Relaxed structures from a DFT study of these cases:
- an O vacancy with 2 N in place of 2 O beside it near the interface of Al2SiO5 on GaN(0001)
- an O vacancy near the interface of Al2SiO5 on GaN(0001)

They can include metastable forms and reference structures, such as a clean host or a free molecule. Learned potentials proposed many of the starting structures, and made any amorphous part.

A periodic cell (Al30Ga75H4N77O73Si15, charge +4), relaxed in r2SCAN:
274
Lattice="11.4785 0 0 -0.4415 11.47 0 0.5053 -0.5656 23.5528" pbc="T T T"
N 3.585 0.884 0.032
N 0.472 1.634 0.045
N 2.741 3.915 0.032
N 10.261 7.818 0.039
N 7.22 8.571 0.048
N 4.102 9.253 0
N 0.963 10.103 0.03
N 8.075 5.52 0.083
N 9.357 10.846 0.062
Ga 8.443 0.692 0.494
Ga 5.368 1.431 0.55
Ga 10.691 2.963 0.646
Ga 7.616 3.719 0.629
Ga 4.493 4.502 0.641
Ga 1.437 5.245 0.611
Ga 9.882 5.98 0.608
Ga 6.69 6.791 0.631
Ga 3.623 7.472 0.563
Ga 5.833 9.786 0.595
Ga 2.784 10.517 0.604
Ga 2.243 2.164 0.672
Ga 0.569 8.292 0.65
Ga 8.926 9.053 0.717
Ga -0.351 11.353 0.707
N 8.465 0.662 2.481
N 5.395 1.418 2.508
N 5.845 9.849 2.549
N 2.295 2.168 2.604
N 10.686 2.95 2.593
N 7.603 3.716 2.565
N 4.513 4.468 2.587
N 1.435 5.255 2.569
N 9.828 6.011 2.569
N 6.723 6.777 2.591
N 3.619 7.519 2.552
N 0.56 8.297 2.586
N 8.945 9.07 2.637
N 2.75 10.586 2.563
N -0.351 11.35 2.628
Ga 6.718 0.154 3.178
Ga 3.634 0.893 3.195
Ga 0.53 1.671 3.232
Ga 8.918 2.433 3.187
Ga 5.835 3.199 3.19
Ga 2.746 3.965 3.204
Ga 11.147 4.74 3.203
Ga 8.055 5.509 3.2
Ga 4.953 6.263 3.193
Ga 1.881 7.026 3.228
Ga 10.275 7.788 3.226
Ga 7.159 8.561 3.207
Ga 4.073 9.305 3.176
Ga 0.994 10.081 3.225
Ga 9.348 10.868 3.216
N 6.723 0.156 5.147
N 3.634 0.905 5.16
N 0.54 1.674 5.186
N 8.926 2.441 5.153
N 5.84 3.208 5.159
N 2.748 3.97 5.167
N 11.148 4.742 5.161
N 8.055 5.505 5.17
N 4.958 6.267 5.157
N 1.876 7.037 5.187
N 10.276 7.804 5.183
N 7.165 8.565 5.169
N 4.079 9.32 5.15
N 0.991 10.091 5.179
N 9.367 10.866 5.172
Ga 11.583 -0.115 5.801
Ga 8.487 0.662 5.782
Ga 5.393 1.424 5.769
Ga 2.312 2.185 5.785
Ga 10.698 2.961 5.766
Ga 7.607 3.719 5.769
Ga 4.511 4.493 5.77
Ga 1.432 5.252 5.788
Ga 9.829 6.019 5.777
Ga 6.716 6.781 5.774
Ga 3.649 7.541 5.794
Ga 0.562 8.316 5.819
Ga 8.934 9.072 5.782
Ga 5.836 9.836 5.776
Ga 2.757 10.587 5.793
N 5.383 1.436 7.744
N 10.703 2.973 7.735
N 4.507 4.505 7.749
N 9.836 6.03 7.745
N 8.944 9.068 7.75
N 11.588 -0.115 7.776
N 8.498 0.666 7.753
N 2.307 2.189 7.759
N 7.61 3.724 7.775
N 1.435 5.263 7.755
N 6.716 6.783 7.752
N 3.666 7.538 7.766
N 0.581 8.332 7.795
N 5.842 9.841 7.751
N 2.76 10.582 7.771
Ga 6.718 0.162 8.321
Ga 0.528 1.682 8.348
Ga 8.963 2.443 8.326
Ga 5.81 3.227 8.31
Ga 8.067 5.543 8.302
Ga 3.617 0.893 8.36
Ga 2.745 3.982 8.358
Ga 11.154 4.752 8.354
Ga 4.967 6.267 8.411
Ga 1.906 7.041 8.378
Ga 10.289 7.815 8.369
Ga 7.178 8.567 8.359
Ga 4.085 9.313 8.398
Ga 1.006 10.117 8.445
Ga 9.375 10.843 8.376
N 6.699 0.192 10.285
N 3.604 0.892 10.337
N 0.49 1.698 10.312
N 5.818 3.255 10.338
N 2.736 3.98 10.337
N 11.159 4.766 10.331
N 8.079 5.532 10.307
N 1.945 7.041 10.348
N 10.326 7.81 10.333
N 7.182 8.555 10.328
N 9.344 10.856 10.345
N 8.961 2.475 10.367
N 4.989 6.239 10.441
N 4.108 9.291 10.384
N 1.011 10.155 10.49
Ga 7.609 3.749 10.606
Ga 5.352 1.455 10.807
Ga 2.26 2.181 10.846
Ga 8.467 0.677 10.874
Ga 1.444 5.281 10.925
Ga 9.844 6.05 10.889
Ga 6.773 6.784 10.949
Ga 0.614 8.315 10.937
Ga 5.878 9.852 10.866
Ga 11.521 -0.062 10.983
Ga 10.725 3.008 10.966
Ga 4.466 4.474 11.015
Ga 3.678 7.529 11.049
Ga 8.958 9.05 11.007
Ga 2.836 10.581 11.112
H 9.024 8.88 12.523
O 5.28 1.56 12.717
O 2.147 2.053 12.71
O 6.132 10.262 12.707
O 11.09 0.416 12.802
O 8.22 0.798 12.756
O 1.24 5.496 12.832
O 9.763 5.808 12.777
O 1.098 8.178 12.754
O 11.053 3.232 12.879
O 4.108 4.068 12.876
O 6.932 6.673 12.852
O 3.498 10.379 12.859
O 3.786 7.15 13.013
Al 6.546 0.551 13.333
Al 0.532 1.822 13.514
Al 3.745 2.188 13.542
Al 11.167 4.915 13.453
N 7.512 3.734 13.55
Al 9.564 0.085 13.735
Al 2.146 6.726 13.781
Al 5.448 7.036 13.835
Al 8.399 6.245 13.883
N 7.192 2.849 14.114
Si 0.629 8.912 14.142
Si 6.586 9.775 14.205
O 8.189 10.035 14.247
O 10.615 9.354 14.347
Si 2.997 10.76 14.339
Si 4.155 4.654 14.431
O 1.478 10.237 14.36
O 3.519 0.843 14.6
O 5.428 5.55 14.715
O 5.881 8.468 14.71
O 6.45 -0.301 14.956
O 8.65 7.471 15.025
O 9.71 1.075 15.081
O 3.975 3.169 15.076
O 2.883 5.519 15.056
O 1.115 7.599 15.052
O 0.826 1.875 15.181
O 11.103 5.37 15.191
Al 9.253 9.024 15.353
Si 9.53 4.965 15.847
O 3.641 10.26 15.829
Al 11.496 6.778 16.402
Al 1.117 0.945 16.549
Al 5.604 -0.372 16.64
Al 9.614 1.753 16.599
O 10.067 3.509 16.584
O 5.392 1.488 16.678
O 6.812 3.897 16.69
O 8.986 10.069 16.702
O 0.801 10.687 16.742
Al 3.637 2.521 16.768
O 1.871 3.59 17.047
Al 2.812 5.168 16.981
O 9.711 6.108 17.053
O 11.009 8.334 17.074
Si 6.658 2.395 17.172
O 2.738 1.06 17.27
O 7.987 1.483 17.254
Al 2.625 10.675 17.349
O 1.388 6.251 17.38
Al 11.683 3.41 17.526
O 4.244 4.073 17.5
O 11.194 1.482 17.69
O 3.794 6.679 17.705
O 6.479 10.248 17.714
O 6.57 6.365 17.783
Si 0.266 9.55 17.796
Si 8.107 9.925 18.023
O 1.867 9.098 18.131
Al 5.905 4.485 18.196
Al 8.364 6.652 18.219
O 4.148 10.841 18.196
Al 2.289 7.389 18.45
Si 5.204 6.882 18.591
O 8.249 8.396 18.576
O 6.425 2.707 18.799
O 8.994 -0.176 18.919
O 11.224 4.18 18.989
O 11.07 10.347 18.985
Al 10.634 0.339 19.245
O 5.029 8.35 19.167
O 8.673 5.205 19.252
Al 5.331 10.119 19.261
Al 7.713 1.485 19.385
O 9.214 2.493 19.374
Si 9.731 4.059 19.611
O 5.261 5.539 19.577
O 2.05 6.928 20.032
O 6.774 0.101 20.066
O 10.719 0.97 20.933
O 5.227 9.934 21.133
O 7.649 2.03 21.239
O 10.161 3.802 21.226
O 9.359 7.282 21.248
O 1.73 -0.424 21.251
O 1.502 2.531 21.273
O 4.768 2.613 21.279
O 2.341 4.7 21.303
O 6.318 7.431 21.337
O 7.9 9.793 21.284
O 6.704 4.415 21.421
O 0.176 8.637 21.405
O 2.874 8.938 21.388
Al 5.632 5.808 21.48
O 0.294 6.004 21.471
Si 2.389 6.335 21.493
O 4.026 6.646 21.512
Si 6.619 10.724 21.517
Al 9.457 2.16 21.571
Al 0.503 4.201 21.598
Al 4.556 8.376 21.648
Al 0.878 0.972 21.738
Al 3.149 3.18 21.716
Al 7.884 8.085 21.708
Si 6.302 2.917 21.777
Si 10.846 7.289 21.833
Si 1.478 9.55 21.807
H 4.06 0.3 22.563
H 8.539 4.956 22.615
H 9.884 10.204 22.595
N 7.144 -0.376 23.266
N 9.443 1.914 23.441
N 2.303 6.481 23.38
N 6.342 2.656 23.514
N 11.696 4.127 23.511
N 5.475 5.662 23.521

A periodic cell (Al30Ga75H4N77O73Si15, charge +3, net moment 1 μB), relaxed in r2SCAN:
274
Lattice="11.4785 0 0 -0.4415 11.47 0 0.5053 -0.5656 23.5528" pbc="T T T"
N 3.574 0.944 0.032
N 0.975 10.161 0.029
N 0.463 1.684 0.078
N 2.685 3.988 0.088
N 8.055 5.569 0.083
N 10.264 7.865 0.064
N 7.218 8.618 0.052
N 9.364 10.888 0.079
Ga 8.444 0.741 0.491
Ga 5.372 1.506 0.494
Ga 3.615 7.549 0.54
Ga 7.56 3.749 0.555
Ga 4.493 4.539 0.582
Ga 1.409 5.321 0.633
Ga 9.858 6.024 0.616
Ga 6.677 6.84 0.629
Ga 0.572 8.351 0.649
Ga 5.832 9.848 0.567
Ga 2.793 10.58 0.592
Ga 2.238 2.216 0.694
Ga 10.673 3.024 0.654
Ga 8.92 9.098 0.725
Ga -0.348 11.396 0.719
N 8.461 0.698 2.482
N 5.391 1.456 2.481
N 7.589 3.749 2.526
N 3.61 7.57 2.537
N 5.837 9.889 2.535
N 2.288 2.203 2.62
N 10.679 2.988 2.605
N 4.506 4.507 2.556
N 1.42 5.304 2.589
N 9.815 6.049 2.579
N 6.714 6.817 2.591
N 0.552 8.344 2.588
N 8.936 9.109 2.646
N 2.747 10.629 2.557
N -0.355 11.387 2.639
Ga 6.707 0.196 3.163
Ga 3.64 0.933 3.188
Ga 0.524 1.708 3.24
Ga 8.9 2.474 3.172
Ga 5.826 3.236 3.16
Ga 2.746 4.006 3.187
Ga 11.135 4.776 3.208
Ga 8.037 5.532 3.18
Ga 4.936 6.296 3.166
Ga 1.876 7.073 3.221
Ga 10.267 7.826 3.224
Ga 7.146 8.602 3.2
Ga 4.069 9.349 3.167
Ga 0.996 10.125 3.227
Ga 9.341 10.908 3.216
N 6.718 0.184 5.139
N 8.916 2.463 5.149
N 5.835 3.231 5.14
N 4.944 6.289 5.136
N 4.069 9.352 5.144
N 3.635 0.932 5.158
N 0.539 1.694 5.197
N 2.747 3.988 5.156
N 11.14 4.759 5.168
N 8.044 5.522 5.16
N 1.869 7.064 5.175
N 10.266 7.83 5.186
N 7.152 8.596 5.167
N 0.988 10.124 5.184
N 9.361 10.894 5.175
Ga 6.701 6.801 5.747
Ga 11.573 -0.092 5.81
Ga 8.476 0.684 5.783
Ga 5.391 1.452 5.769
Ga 2.314 2.207 5.792
Ga 10.688 2.971 5.763
Ga 7.594 3.736 5.764
Ga 4.509 4.511 5.759
Ga 1.436 5.272 5.766
Ga 9.817 6.037 5.761
Ga 3.642 7.569 5.777
Ga 0.562 8.344 5.803
Ga 8.923 9.103 5.773
Ga 5.822 9.871 5.775
Ga 2.756 10.621 5.803
N 5.388 1.453 7.741
N 10.7 2.955 7.733
N 4.51 4.505 7.737
N 1.444 5.264 7.725
N 9.833 6.03 7.739
N 6.699 6.793 7.723
N 3.651 7.553 7.737
N 5.821 9.869 7.75
N 11.567 -0.109 7.795
N 8.493 0.671 7.763
N 2.314 2.194 7.778
N 7.602 3.727 7.778
N 0.583 8.351 7.771
N 8.932 9.092 7.752
N 2.753 10.613 7.784
Ga 8.955 2.443 8.336
Ga 5.8 3.229 8.344
Ga 11.173 4.735 8.303
Ga 8.046 5.553 8.275
Ga 10.293 7.831 8.307
Ga 7.148 8.58 8.314
Ga 6.712 0.186 8.352
Ga 3.645 0.914 8.402
Ga 0.539 1.679 8.365
Ga 2.753 3.994 8.365
Ga 4.941 6.277 8.388
Ga 1.898 7.042 8.36
Ga 4.063 9.316 8.405
Ga 1 10.131 8.445
Ga 9.359 10.863 8.405
N 6.71 0.209 10.304
N 0.516 1.664 10.341
N 2.752 3.989 10.344
N 11.191 4.708 10.272
N 8.064 5.553 10.288
N 1.904 7.022 10.3
N 10.322 7.81 10.276
N 7.147 8.555 10.275
N 3.659 0.915 10.391
N 8.954 2.458 10.373
N 5.821 3.248 10.375
N 4.942 6.246 10.376
N 4.067 9.273 10.372
N 0.996 10.158 10.48
N 9.318 10.839 10.45
Ga 7.611 3.757 10.593
Ga 9.893 5.999 10.706
Ga 2.296 2.194 10.859
Ga 10.728 2.968 10.945
Ga 1.448 5.274 10.937
Ga 6.674 6.796 10.891
Ga 0.618 8.309 10.904
Ga 8.914 8.997 10.851
Ga 5.829 9.857 10.856
Ga 11.522 -0.081 11.042
Ga 8.427 0.683 11
Ga 5.413 1.442 10.986
Ga 4.479 4.506 11.041
Ga 3.624 7.509 11.116
Ga 2.829 10.586 11.093
H 8.979 8.398 12.425
O 9.879 5.813 12.632
O 6.094 10.164 12.601
O 2.228 2.153 12.729
O 1.018 8.132 12.702
O 11.047 3.13 12.845
O 1.181 5.366 12.847
O 6.961 6.743 12.752
O 3.394 10.492 12.846
O 11.144 0.384 12.904
O 8.331 1.022 12.888
O 5.459 1.734 12.894
O 4.219 4.151 12.909
O 3.569 7.018 12.887
Al 8.659 6.906 13.134
Al 11.102 4.791 13.43
Al 0.639 1.812 13.507
Al 3.831 2.266 13.594
Al 2.149 6.562 13.765
Al 9.623 0.234 13.898
Al 6.923 1.482 13.877
O 8.249 10.111 14.006
Si 0.625 8.745 14.138
Si 6.58 10.043 14.073
O 10.553 8.973 14.302
Si 2.951 10.794 14.349
Si 4.311 4.784 14.437
Al 6.452 7.072 14.498
O 1.506 10.036 14.484
O 3.41 0.903 14.614
O 5.577 5.64 14.85
O 8.306 7.302 14.786
O 6.601 -0.046 14.93
N 8.396 3.883 14.857
O 6.089 8.736 14.852
O 1.034 7.372 14.996
N 7.486 2.876 15.056
O 4.138 3.26 15.11
O 2.956 5.48 15.084
Al 9.038 8.903 15.072
O 0.749 1.73 15.179
O 10.869 5.139 15.162
O 9.631 0.826 15.481
O 3.743 10.356 15.786
Si 9.513 4.581 16.023
Al 11.464 6.651 16.4
O 8.921 9.661 16.531
Al 5.728 -0.289 16.606
Al 1.173 0.959 16.61
O 5.498 1.622 16.629
Al 3.774 2.42 16.716
Si 6.841 2.624 16.654
O 0.84 10.683 16.826
O 10.073 3.303 16.908
O 9.532 6.01 16.904
O 1.727 3.526 16.991
Al 2.756 5.036 16.971
Al 9.567 1.386 17.085
O 11.143 8.188 17.182
O 2.827 1.032 17.262
O 6.692 4.042 17.325
Al 2.734 10.663 17.336
O 1.387 6.154 17.373
O 7.831 1.668 17.552
O 3.83 6.594 17.647
O 6.654 6.815 17.589
O 4.053 3.892 17.708
O 6.589 10.25 17.654
Al 11.691 3.292 17.775
Si 0.397 9.448 17.815
O 11.379 1.417 17.927
Si 8.198 9.847 17.912
O 2.031 9.048 18.045
O 4.284 10.915 18.149
Al 8.334 6.719 18.217
O 9.349 -0.142 18.409
Si 5.282 6.94 18.435
Al 2.353 7.32 18.398
Al 5.557 4.124 18.66
O 8.383 8.464 18.732
O 4.985 8.377 19.112
O 11.219 10.143 19.082
O 11.262 4.201 19.179
Al 5.459 10.113 19.183
Al 10.837 0.154 19.317
O 8.759 5.359 19.307
Al 7.549 1.733 19.434
O 9.148 2.602 19.496
O 5.379 5.667 19.508
O 6.164 2.784 19.604
Si 9.715 4.155 19.711
O 7.074 0.068 19.945
O 2.042 6.985 20.009
O 10.688 0.93 20.93
O 5.325 10.023 21.052
O 1.683 -0.354 21.259
O 7.638 1.976 21.346
O 1.397 2.599 21.314
O 10.1 3.868 21.326
O 2.321 4.75 21.293
O 9.369 7.309 21.293
O 6.32 7.531 21.332
O 2.896 9.072 21.343
O 8.02 9.849 21.32
O 4.584 2.601 21.411
O 0.194 8.681 21.441
Al 9.424 2.174 21.545
Si 6.206 2.931 21.54
O 6.626 4.483 21.454
Al 5.634 5.912 21.506
O 0.304 6.066 21.481
Si 2.377 6.383 21.472
O 4.017 6.721 21.477
Si 6.732 10.792 21.474
Al 0.452 4.262 21.593
Al 4.568 8.473 21.578
Al 7.907 8.138 21.711
Al 0.828 1.024 21.787
Al 3.036 3.229 21.795
Si 1.486 9.619 21.803
Si 10.854 7.342 21.86
H 4.034 0.386 22.563
H 8.534 5.019 22.615
H 9.881 10.24 22.613
N 7.161 -0.335 23.244
N 9.452 1.952 23.437
N 6.3 2.709 23.421
N 2.302 6.545 23.368
N 11.68 4.192 23.527
N 5.457 5.739 23.523
N 4.607 8.76 23.508

A periodic cell (Al30Ga75H4N77O73Si15), relaxed in r2SCAN:
274
Lattice="11.4785 0 0 -0.4415 11.47 0 0.5053 -0.5656 23.5528" pbc="T T T"
N 3.58 0.88 0.04
N 0.467 1.631 0.069
N 2.703 3.927 0.074
N 8.065 5.514 0.094
N 10.281 7.809 0.075
N 7.223 8.567 0.056
N 0.975 10.093 0.063
N 9.363 10.836 0.082
Ga 8.439 0.684 0.512
Ga 5.372 1.462 0.51
Ga 10.686 2.978 0.637
Ga 7.56 3.696 0.56
Ga 4.513 4.465 0.57
Ga 1.399 5.247 0.595
Ga 9.878 5.955 0.588
Ga 6.692 6.788 0.632
Ga 3.622 7.471 0.555
Ga 5.834 9.787 0.58
Ga 2.803 10.511 0.597
Ga 2.238 2.161 0.678
Ga 0.582 8.284 0.666
Ga 8.927 9.041 0.718
Ga -0.347 11.349 0.716
N 8.455 0.657 2.499
N 5.385 1.419 2.498
N 7.583 3.715 2.538
N 5.835 9.849 2.548
N 2.287 2.165 2.612
N 10.68 2.954 2.598
N 4.505 4.467 2.558
N 1.418 5.261 2.568
N 9.816 6.009 2.567
N 6.714 6.78 2.598
N 3.61 7.523 2.555
N 0.555 8.3 2.602
N 8.935 9.071 2.642
N 2.75 10.587 2.566
N -0.358 11.35 2.64
Ga 6.699 0.157 3.175
Ga 3.633 0.897 3.194
Ga 0.521 1.675 3.233
Ga 8.899 2.443 3.168
Ga 5.821 3.201 3.173
Ga 2.743 3.97 3.182
Ga 11.137 4.743 3.2
Ga 8.04 5.499 3.183
Ga 4.94 6.253 3.178
Ga 1.875 7.024 3.228
Ga 10.263 7.786 3.221
Ga 7.145 8.565 3.206
Ga 4.069 9.306 3.183
Ga 0.994 10.086 3.229
Ga 9.337 10.869 3.22
N 6.702 0.164 5.145
N 8.905 2.452 5.142
N 5.819 3.213 5.149
N 3.622 0.912 5.159
N 0.53 1.679 5.186
N 2.737 3.972 5.154
N 11.135 4.75 5.156
N 8.035 5.511 5.161
N 4.939 6.268 5.151
N 1.865 7.041 5.181
N 10.254 7.815 5.179
N 7.142 8.577 5.166
N 4.066 9.329 5.158
N 0.982 10.102 5.181
N 9.347 10.875 5.172
Ga 11.563 -0.108 5.804
Ga 8.463 0.674 5.783
Ga 5.377 1.434 5.784
Ga 2.304 2.192 5.798
Ga 10.68 2.966 5.756
Ga 7.58 3.725 5.769
Ga 4.494 4.495 5.783
Ga 1.426 5.253 5.785
Ga 9.811 6.024 5.768
Ga 6.695 6.791 5.774
Ga 3.635 7.547 5.802
Ga 0.549 8.321 5.808
Ga 8.907 9.084 5.787
Ga 5.821 9.851 5.8
Ga 2.749 10.601 5.814
N 8.465 0.688 7.741
N 5.361 1.452 7.746
N 10.687 2.979 7.71
N 1.427 5.265 7.735
N 9.821 6.04 7.726
N 6.689 6.806 7.744
N 8.899 9.094 7.746
N 11.553 -0.109 7.766
N 2.296 2.195 7.769
N 7.572 3.738 7.763
N 4.482 4.508 7.758
N 3.64 7.55 7.76
N 0.562 8.342 7.764
N 5.824 9.869 7.766
N 2.747 10.607 7.782
Ga 0.51 1.686 8.348
Ga 8.942 2.463 8.318
Ga 11.15 4.756 8.34
Ga 8.043 5.56 8.286
Ga 10.261 7.846 8.334
Ga 6.693 0.196 8.378
Ga 3.617 0.914 8.426
Ga 5.774 3.226 8.362
Ga 2.721 3.99 8.403
Ga 4.938 6.278 8.43
Ga 1.878 7.043 8.389
Ga 7.139 8.584 8.402
Ga 4.069 9.321 8.427
Ga 0.983 10.126 8.433
Ga 9.331 10.873 8.395
N 6.68 0.249 10.316
N 0.463 1.69 10.29
N 8.948 2.527 10.306
N 11.16 4.767 10.29
N 8.07 5.56 10.266
N 1.884 7.043 10.325
N 10.275 7.865 10.268
N 3.613 0.923 10.395
N 5.787 3.262 10.382
N 2.701 3.985 10.373
N 4.954 6.257 10.412
N 7.129 8.568 10.374
N 4.086 9.3 10.379
N 0.976 10.159 10.43
N 9.283 10.901 10.351
Ga 7.579 3.777 10.568
Ga 9.863 6.084 10.787
Ga 2.214 2.174 10.9
Ga 0.564 8.328 10.914
Ga 11.495 -0.072 10.975
Ga 8.421 0.764 10.961
Ga 10.72 3.015 10.955
Ga 1.412 5.298 11.01
Ga 6.723 6.771 10.97
Ga 8.914 9.082 10.998
Ga 5.83 9.909 10.96
Ga 5.368 1.46 11.057
Ga 4.437 4.515 11.061
Ga 3.621 7.538 11.114
Ga 2.792 10.584 11.081
H 9.04 8.95 12.52
O 9.95 5.997 12.637
O 1.977 2.019 12.743
O 0.875 8.175 12.723
O 6.103 10.45 12.682
O 11.134 0.218 12.796
O 8.501 1.223 12.766
O 11.007 3.179 12.847
O 7.009 6.316 12.785
O 3.321 10.301 12.814
O 5.149 1.801 12.871
O 4.01 4.203 12.896
O 1.158 5.429 12.901
O 3.554 7.079 12.881
Al 3.498 2.3 13.556
Al 11.041 4.867 13.556
Al 9.565 0.116 13.677
Al 0.291 1.707 13.732
Al 8.543 5.929 13.663
Al 2.128 6.689 13.783
Si 0.544 8.929 14.118
Si 6.444 10.036 14.164
O 1.205 10.395 14.181
Al 8.759 2.556 14.255
O 8.12 10.185 14.267
Si 2.823 10.699 14.288
Si 4.194 4.765 14.435
Al 6.339 6.988 14.367
O 3.757 0.786 14.527
N 9.18 4.402 14.534
O 10.497 8.912 14.519
Al 5.654 1.271 14.554
O 5.901 8.612 14.598
O 10.06 1.436 14.721
O 5.516 5.546 14.847
O 8.13 7.252 14.77
N 7.134 2.313 14.942
O 1.309 7.758 15.043
O 3.91 3.24 15.072
O 2.931 5.57 15.122
O 6.296 -0.329 15.235
O 1.137 1.741 15.22
Al 8.928 8.795 15.186
O 11.286 5.586 15.27
O 3.318 10.008 15.653
Si 9.908 4.9 16.026
Al 0.345 6.943 16.37
O 5.285 1.661 16.51
Si 6.816 2.461 16.558
Al 1.169 0.906 16.701
O 8.872 9.56 16.687
Al 3.592 2.526 16.806
O 0.817 10.629 16.763
O 10.413 3.71 16.946
O 9.467 6.218 16.856
Al 2.898 5.149 17.038
Al 6.208 -0.099 17.063
O 1.944 3.573 17.164
Al 2.826 10.639 17.221
O 2.864 0.975 17.263
O 6.931 3.853 17.309
O 1.556 6.275 17.429
O 11.26 8.224 17.386
O 7.374 1.228 17.57
O 4.253 3.984 17.65
O 3.927 6.632 17.709
O 6.696 6.781 17.727
Al 0.349 3.277 17.868
Si 0.466 9.548 17.93
O 6.652 9.996 17.94
O 11.649 1.485 18.074
O 4.384 10.849 18.096
Al 8.417 6.66 18.248
O 2.111 9.165 18.19
Si 8.294 9.723 18.164
Al 2.478 7.436 18.48
Al 5.763 4.085 18.604
Si 5.335 6.887 18.559
O 9.229 -0.33 18.823
O 8.506 8.308 18.927
O 11.289 10.339 19.128
Al 10.782 0.336 19.21
O 8.856 5.264 19.274
O 4.9 8.274 19.309
Al 5.406 10.01 19.297
Al 7.626 1.56 19.362
O 9.172 2.5 19.369
O 11.396 4.068 19.41
O 6.296 2.758 19.635
O 5.444 5.564 19.566
Si 9.74 4.013 19.678
O 2.077 6.95 20.036
O 6.876 0.054 20.057
O 10.722 0.938 20.96
O 5.283 9.932 21.159
O 1.786 -0.41 21.337
O 1.471 2.514 21.292
O 10.03 3.777 21.332
O 2.326 4.689 21.266
O 9.375 7.233 21.349
O 7.707 1.887 21.352
O 4.636 2.595 21.384
Al 0.445 4.18 21.401
O 6.335 7.438 21.365
O 2.894 8.942 21.416
O 7.959 9.806 21.355
Si 6.28 2.871 21.46
O 6.718 4.424 21.508
Al 5.668 5.809 21.524
O 0.328 6.019 21.485
Si 2.382 6.316 21.485
O 4.037 6.6 21.514
O 0.189 8.642 21.454
Si 6.678 10.751 21.527
Al 9.452 2.09 21.601
Al 4.579 8.35 21.587
Al 7.913 8.088 21.692
Al 0.861 0.96 21.756
Al 3.071 3.18 21.77
Si 1.5 9.549 21.837
Si 10.871 7.285 21.868
H 4.037 0.314 22.572
H 8.532 4.948 22.625
H 9.877 10.206 22.614
N 7.15 -0.393 23.296
N 6.32 2.64 23.417
N 2.309 6.477 23.382
N 9.453 1.89 23.487
N 11.684 4.125 23.465
N 5.475 5.669 23.546
N 4.612 8.676 23.538
